Computed values

alpha-Al2O3, (Ga_Al + V_O) complex, q = +1, S = 1/2, approximately C1 symmetry / PBEsol on HSE06 geometries (remark: this charge is never the stable one) / spin population summed over all Al atoms 0.31 electrons / spin population summed over all Ga atoms 0.30 electrons / spin population summed over all O atoms 0.39 electrons
wurtzite AlN, (B_Al + N_i) complex, Q = +2, S = 1/2, point group ~Cs / PBEsol on HSE06 geometries / spin population summed over all Al atoms 0.11 electrons / spin population summed over all B atoms -0.01 electrons / spin population summed over all N atoms 0.90 electrons